Simulation summary

| Crystal | Space group | Method | Result |
|---|---|---|---|
| La₃Ir₂In₃ | P6̄2m | r2SCAN | shear modulus of elasticity 23.5 GPa; Young's modulus E 64.0 GPa; Poisson's ratio (μ) 0.36; theoretical density 9.24 g cm⁻³; inverse volume compressibility 75.5 GPa; universal anisotropy 0.68 |
| PrMnGeO₅ | P1̄ | r2SCAN+U | n-type DOS effective mass 4.0 m0; CB effective density of states at room temperature 2e+20 cm⁻³; gap to the next-higher conduction band in the same spin channel 1.10 eV; hole effective mass mh* 3.9 m0; hole DOS mass mdh 5.0 m0; Nv at room temperature 2.8e+20 cm⁻³ |
| SrRh3P3 | C2/m | r2SCAN | real relative permittivity (n² − k²) at 633 nm 0.19; imaginary dielectric function ε2(633 nm) 17 |
| Y₂CuAu₄Al₃ | P4̄m2 | r2SCAN | (ρλ)_max (worst transport axis) 27.0 ×10⁻¹⁶ Ω m² |